| Formula | Case | Method | Ge-F distance at the transition state (a bond that the reaction forms) [Å] | O-H distance at the transition state (a bond that the reaction forms) [Å] | Ge-H distance at the transition state (a bond that the reaction forms) [Å] | Fluorine–hydrogen separation in the transition state for the bond that breaks [Å] | Oxygen–hydrogen separation in the transition state for the bond that breaks [Å] | TS bond distance of the Ge–Ge bond cleaved in the reaction [Å] |
|---|---|---|---|---|---|---|---|---|
| H/Ge(100)-(2×1) with H-Ge-Ge-H dimers | etch step (*Ge)2(*GeH)GeF + HF(g) + H2O(g) → (*Ge)2GeF2 + *GeH2 + H2O(g) (HF breaking the Ge-Ge dimer bond, with H2O as the proton's relay), lateral cell size: 1.28 nm² | r2SCAN+rVV10 | 1.92 | 1.13 | 2.42 | 1.22 | 0.99 | 3.29 |